Calculations on stannite Cu2HgGeS4 (space group I-42m) (+2% biaxial strain in the (001) plane) with DFT-PBEsol yield an energy difference ΔE with respect to the unstrained lattice of 3.644 meV/atom and a mean in-plane stress σ_∥ (positive = tensile) of 1.558 GPa.